Calculated properties

- KPb3Te4 (space group Cmmm): r²SCAN+rVV10 atomic volume 34.8 Å³ per atom
- RhAsS (space group P213): DFT (r2SCAN) atomic volume 16.3 Å³ per atom
- Rb2SnTe5 (space group I4/mcm): r²SCAN+rVV10 atomic volume 36.7 Å³ per atom
- Cs₁₂MnIr₃F₂₈ (space group Immm, orthorhombic): DFT (r2SCAN) atomic volume 20.4 Å³ per atom
- Ba₂₄GeSi₇O₄₀ (space group I-4m2, tetragonal): r²SCAN0 atomic volume 16.5 Å³ per atom
- BaLa₂O₄ (space group Pnma, orthorhombic): hybrid DFT (HSE06) atomic volume 17.9 Å³ per atom
- Nb₃₆OsSi₂₃ (space group Pmm2, orthorhombic): DFT (r2SCAN) atomic volume 15.9 Å³ per atom
- BaSr7Ti12O32 (space group Cm): hybrid DFT (HSE06) atomic volume 13.4 Å³ per atom
- Ni₃₂B₂₄C (space group C2, monoclinic), non-spin-polarized: DFT (r2SCAN) atomic volume 8.3 Å³ per atom
- LuCo₃CuB (space group P6/mmm, hexagonal): DFT (r2SCAN) atomic volume 12.1 Å³ per atom
- NaScP₂S₆ (space group Fdd2, orthorhombic): DFT (r2SCAN) atomic volume 25.4 Å³ per atom
- Sc₃Co (space group Cmcm, orthorhombic), non-spin-polarized: DFT (r2SCAN) atomic volume 20.3 Å³ per atom
- Pb15ZnZr16O48 (space group Imm2): hybrid DFT (HSE06) atomic volume 14.5 Å³ per atom
- SrMg₁₆Al₁₂ (space group I-43m, cubic): DFT (r2SCAN) atomic volume 20.2 Å³ per atom
- Cs₂Pd₃Te₄ (space group Fmmm, orthorhombic): r²SCAN+rVV10 atomic volume 32.7 Å³ per atom
- Pb₇BeSn₂₄Te₃₂ (space group R3m, rhombohedral): DFT (r2SCAN) atomic volume 33.5 Å³ per atom
- Li₄Ni₂Fe₅O₁₂ (space group P2₁, monoclinic): r²SCAN+U atomic volume 9.3 Å³ per atom
- Ba2Pd12Ge7 (space group P-6): DFT (r2SCAN) atomic volume 17.6 Å³ per atom
- Ca₃Pd₂O₇ (space group Cmc2₁, orthorhombic): DFT (r2SCAN) atomic volume 12.1 Å³ per atom
- Zr3Pd12Cd (space group P4/mmm): DFT (r2SCAN) atomic volume 16.0 Å³ per atom
- Ga₄PbSb₂Te (space group I-42m, tetragonal): r²SCAN+rVV10 atomic volume 29.6 Å³ per atom
- Sc₃SnO (space group P4/mbm, tetragonal): r²SCAN+rVV10 atomic volume 17.5 Å³ per atom
- Mn₂VO₅ (space group Pnma, orthorhombic): hybrid DFT (HSE06) atomic volume 12.2 Å³ per atom
- CaZrMn₄Si₄ (space group P4/mmm, tetragonal): DFT (r2SCAN) atomic volume 15.3 Å³ per atom
- BaMg₂₈Cd₂ZnO₃₂ (space group I4/mmm, tetragonal): hybrid DFT (HSE06) atomic volume 10.0 Å³ per atom
- VW₂₃Rh₄₈ (space group Pm, monoclinic): DFT (r2SCAN) atomic volume 14.2 Å³ per atom
- KPd₂Hg₃ (space group P6/mmm, hexagonal): DFT (r2SCAN) atomic volume 23.7 Å³ per atom
- Mn₄N₃ (space group I4/mmm, tetragonal): DFT (r2SCAN) atomic volume 10.1 Å³ per atom
- As4Te3S3 (space group Cm): r²SCAN+rVV10 atomic volume 25.6 Å³ per atom
- Al₂Te₂Se (space group Imm2, orthorhombic): r²SCAN+rVV10 atomic volume 29.8 Å³ per atom
- Li₁₆Ta₁₅PO₄₈ (space group Cm, monoclinic): r²SCANh atomic volume 10.2 Å³ per atom
- Ba₃Sn₁₃O₁₆ (space group P-6, hexagonal), non-spin-polarized: r²SCANh atomic volume 19.0 Å³ per atom